At the PET-OMat-S (machine-learned potential) level, cubic CrNbZn4 (space group F-43m) shows an atomic volume of 14.5 Å³ per atom.

According to vdW-DF3-opt2, cubic Sn3P4 (space group P-43m) has an atomic volume of 24.9 Å³ per atom.